t-hafnium oxide, Hf-site Rh (RhHf) | DFT (r2SCAN) (remark: this charge state isn't settled) | nearest-neighbour distance dNN of Rh (neighbour: O), charge +7 1.86 Å | Δr(Rh) from the lattice site, q = +7 0.18 Å | nearest-neighbour distance dNN of Rh (neighbour: O), charge +6 1.84 Å | Δr(Rh) from the lattice site, q = +6 0.46 Å | nearest-neighbour distance dNN of Rh (neighbour: O), charge +2 1.89 Å | Δr(Rh) from the lattice site, q = +2 0.30 Å
rhombohedral YOF [R-3m], Rh on Y's site | DD-RSH-CAM | nearest-neighbour distance dNN of Rh (neighbour: O), charge -3 2.12 Å | Δr(Rh) from the lattice site, q = -3 1.14 Å | nearest-neighbour distance dNN of Rh (neighbour: O), charge -4 2.06 Å | Δr(Rh) from the lattice site, q = -4 1.22 Å